Q: What does r2SCAN give for MgK2GeSe4 in No. 121 ((110) biaxial strain, ε = +2.4%) (remark: without LO-TO splitting)?
A: The highest optical phonon frequency at Γ is 299 cm^-1.

Task: estimate the HSE06 result for Ni8MoCr in No. 83.
Answer: N(E) within ~0.2 eV of E_F 0.643 states/eV per atom

Q: What does HSE06 give for Sc4HfTaCo6 in I4/mmm?
A: The formation enthalpy is -0.49 eV/atom.

Q: What does PBEsol give for Ba3OS2 in P-3m1 (+2.4% uniaxial strain along [1-100])?
A: The calculated bandgap is 1.90 eV.

Task: estimate the MS-PBEl result for V3Se in No. 223 (in the unit cell of Nb3Se).
Answer: calculated bandgap 0.00 eV

Q: What does r2SCAN give for Pt2Hf3 in No. 12?
A: The average volume per atom is 21.1 Å^3/atom.

Q: What does HISS give for Ti5NbC6 in No. 164?
A: The N(E) within ~0.4 eV of E_F is 0.140 states/eV per atom.

Q: What does HSE06+D3(BJ) give for Mo3S3SeTe2 in No. 8?
A: The calculated bandgap is 1.16 eV.

Q: What does BEEF-vdW give for SnGaZn4Y6 in No. 12?
A: The formation enthalpy is -0.48 eV/atom.

Task: estimate the LDA result for RbSi in P3m1.
Answer: formation enthalpy 0.04 eV/atom

Q: What does PBEsol give for PdPtMn2 in No. 123 (remark: not the ground state)?
A: The lowest zone-centre optic mode frequency (negative when imaginary) is 114.0 cm^-1.

Task: estimate the PBEsol+DMFT result for MnFe2Al3 in Cmmm.
Answer: largest paramagnetic-state d-shell local moment at long times 2.650 μ_B and largest instantaneous d-shell moment m_inst 3.006 μ_B